First-principles data

TiO2-II (space group Pbcn), +1.6% uniaxial strain along [001] by PBE => strain energy 2.028 meV atom⁻¹, σ$_{uniaxial}$ (tensile > 0) 4.073 GPa
Ti$_2$NBr (space group Pmm2, orthorhombic), -0.75% biaxial strain in the (001) plane by PBE => cell volume per atom 14.1 A^3/atom
TlInSSe (space group P4/mmm, tetragonal), at 0.5 GPa by PBE => computed VBM–CBM gap 0.00 eV
zincblende cadmium sulfide (space group F$\bar{4}$3m, cubic), +1.5% biaxial strain in the (110) plane by PBE0 => computed minimum vertical band gap 2.489 eV [experimental value: unstrained CdS (cubic, F-43m): band gap 2.48 eV]